Computed values

dried amorphous SiO2 surface with strained, exposed Si and a free OH density of 1.4 nm⁻², surface Si atom (bonded to 4 O, and to F of the adsorbate; 1.5 Å below the adsorbate-free surface's top heavy atom) beside intact adsorbed XeF2, coverage 0.69 per nm²
functional: HSE06 ΔSCF on r2SCAN+rVV10 geometries
remark: its lab check passed, but had no case like this; one small patch, and a learned potential made the glass; the surface is metastable, as it has a lower form; at best metastable, as a reacted form is lower
Si 2p3/2 XPS binding energy referred to the vacuum level of the surface before adsorption and calibrated to a single measured peak: 109.72 eV
XPS chemical shift of Si 2p3/2 from the substrate component: 0.87 eV